Crystal & Space group & System & Theory & Result \\
\hline
Pb4 Pd3 & C2/m & - & DFT (PBEsol) & electronic density of states near the Fermi level (within about 0.2 eV) 0.442 states/eV per atom \\
B11 TiAu & P4/nmm & +1.6% uniaxial strain along [001] & HSE06 hybrid DFT & electronic density of states near the Fermi level (within about 0.2 eV) 0.380 states/eV per atom; mean Fermi velocity ⟨v_F⟩ 5.946 10⁵ m/s \\
Co4 Ir1 Zr1 & F4̄3m & uniaxial [001] strain of +1.5%, laterally clamped & HISS & electronic density of states near the Fermi level (within about 0.2 eV) 0.227 states/eV per atom; near-E_F spin polarization -66.85 %; largest on-site spin moment 2.254 μB \\
Al3 Co4 Ni2 & P3̄m1 & - & HSEsol & electronic density of states near the Fermi level (within about 0.2 eV) 0.205 states/eV per atom; near-E_F spin polarization 13.70 %; largest on-site spin moment 1.632 μB \\